Computed values

## In2TeSe in Cm, sheet, 2 layers
r²SCAN+rVV10 results
CBM depth below vacuum: 4.24 eV

## CdMg2ZnS3Se in Cm, #8
PET-OMAD-S (machine-learned potential) results
incompressibility: 58 GPa

## In2GaAl2As5 in R3m, #160
PET-OMat-S (machine-learned potential) results
average volume per atom: 25.9 A^3/atom

## PbCl2-type ThS2 in Pnma
HSE03 results
calculated energy band gap: 1.42 eV